First-principles data

monoclinic Sb2Se3 (space group P21/c) by r2SCAN+rVV10 -> density 5.57 g/cm³, energy above competing phases 25 meV/atom, cohesive energy 3.00 eV/atom [observed: Sb2Se3 (Pnma): cohesive energy 2.82 eV per atom (heats of formation); Sb2Se3 (orthorhombic, Pnma): density 5.81 g/cm³]
orthorhombic Ga2Co3Mn3 (space group Pmmm) by r2SCAN -> density 7.84 g/cm³, energy above competing phases 42 meV/atom, cohesive energy 3.90 eV/atom, states at Fermi level 0.55 per eV per atom
GdClF2 (space group Cmcm) by r2SCAN -> shear modulus 38 GPa, Young's modulus 98 GPa
triclinic ReMo3Sb4O4F36 (space group P1) by r2SCAN+rVV10 -> shear modulus 10 GPa, Young's modulus 26 GPa
orthorhombic Sr4Ba3O7 (space group Immm), (011) facet by r2SCAN -> surface energy 0.62 J/m²
triclinic FeKAs2O7 (space group P-1) by HSE06 -> calculated band gap 4.19 eV
monoclinic SrBaSiS4 (space group P21/m) by HSE06 -> energy of formation -1.78 eV per atom
KB6 (space group Pm-3m), (100) surface by r2SCAN -> adsorption energy of O by r2SCAN -1.796 eV